{"compound": "uncovered (111) face of rhodium", "system": "surface Rh atom (bonded to 9 Rh, and to C and Al of the adsorbate; 0.2 Å above the adsorbate-free surface's top heavy atom) beside intact adsorbed AlMe2(OiPr), surface coverage 1.01 nm⁻²", "method": "r2SCAN on r2SCAN+rVV10 geometries", "remark": "partly dissociated, with a bond stretched by over 18%; at best metastable, as a reacted form is lower", "Bader charge of Rh (ground state) [e]": -0.20, "Bader charge of Rh (with the core hole, counting its charge) [e]": -0.27}